Calculated properties

Co₂ThAs₂, film, in (100) orientation,, slab thickness of about 8 Å, indexed in the ordered cell, Co atoms nearest the surface replaced with Ru; LDA; density of states within about 0.2 eV of the Fermi energy: 0.690 states/eV per atom; DOS spin polarization near E_F: 6.19 %; highest spin moment of any atom: 0.154 μ_B
orthorhombic RuZrP, S on the P site, 1 out of 8; TPSS; density of states within about 0.4 eV of the Fermi energy: 0.525 states/eV per atom